Calculated properties

Within PET-OMat-S (machine-learned potential), AuIn in Cmmm is found to have an energy relative to the P4/mmm structure of -11.79 meV/atom.